First-principles data

At the Boltzmann equation in r2SCAN+U level, SrW2O6 (C2/m) shows a wave-like tunneling fraction of the lattice thermal conductivity at 300 K from the Boltzmann transport equation with r2SCAN+U of 4.65 % and a r2SCAN+U BTE mode-averaged phonon linewidth normalized by frequency at 300 K of 2.10 %. According to Boltzmann equation in r2SCAN+U, Tm2Cu(SO4)2(TeO3)2 (P-1) has a wave-like tunneling fraction of the lattice thermal conductivity at 300 K from the Boltzmann transport equation with r2SCAN+U of 14.67 % and a r2SCAN+U BTE mode-averaged phonon linewidth normalized by frequency at 300 K of 2.64 %.